compound	system	theory	remark	initial-state O 1s binding-energy shift caused by the defect (mean over 2 atoms 3.7 Å from the defect's centre) [eV]	initial-state O 1s binding-energy shift caused by the defect (mean over 3 atoms 3.8 Å from the defect's centre) [eV]	initial-state Si 2p binding-energy shift caused by the defect (one atom 3.8 Å from the defect's centre) [eV]	initial-state O 1s binding-energy shift caused by the defect (one atom 3.9 Å from the defect's centre) [eV]
SiO2 on Si(111)	Si dangling bond (backed by three O) (charge 0; spin moment 1 μB; 4.8 Å into the amorphous SiO2 from the interface; nearest its centre are Si at 0.0 Å, O at 1.6 Å and O at 1.6 Å) in a stack	PBEsol on HSE06 geometries	atoms' shifts narrowly missed their lab check; one small model of the interface	0.00	0.00	0.00	0.01